Compound & Space group & Case & Theory & Result & observed \\
\hline
BN & F-43m & Cl substituting for N, 1 in 16 & GGA-PBEsol & calculated widest gap near the Fermi level 2.488 eV; calculated gap between filled and empty levels 0.000 eV & undoped BN (zincblende, F-43m): band gap 6.4 eV (300 K) \\
Cl$_4$OS$_3$U$_2$ & R3m & - & LDA+U & volume 24.3 Å³ per atom & - \\